HSE06 hybrid DFT gives Mg4SSe2Te (space group R3m) an electron effective mass m* of 0.22 mₑ.
r2SCAN meta-GGA predicts that Ti2Pt2Ni2InAl (space group P-4m2, tetragonal) has a ΔE_f of -0.7 eV/atom.